First-principles data

| Formula | Space group | Case | Method | Remark | Surface energy [J/m²] |
|---|---|---|---|---|---|
| Pm4Si3 (100) surface | I-43d, cubic | - | DFT-r2SCAN | - | 1.2 |
| Ga2Ti7O6 (20-1) surface | C2/m, monoclinic | - | DFT-r2SCAN | - | 1.2 |
| BaCaP4O12 | P21/c | (011) surface | r2SCAN+rVV10 | perhaps lowered by a distortion | 0.7 |
| Ti3GeN2 | P63/mmc | (10-10) surface | DFT-PBEsol | - | 1.7 |
| MnFe2B4 (110) surface | Immm, orthorhombic | - | DFT-PBEsol | - | 2.4 |
| KZn2(HPO4)(PO4) | P-1, triclinic | (101) surface | DFT-r2SCAN | - | 0.4 |
| ScI3 (11-29) surface | R-3, rhombohedral | - | r2SCAN+rVV10 | - | 0.2 |
| Ac2MnO5 | Pnma | (001) surface | r2SCAN+rVV10 | - | 1.0 |
| Mn5Co3 | Cmmm | (111) surface | DFT-r2SCAN | - | 2.6 |
| LiSc4O5 (310) surface | I4/m, tetragonal | - | DFT-r2SCAN | - | 1.1 |
| P2O3F4 (102) surface | Pcca, orthorhombic | - | r2SCAN+rVV10 | - | 0.2 |
| Ti2Sn (10-12) surface | P63/mmc, hexagonal | - | DFT-r2SCAN | - | 1.6 |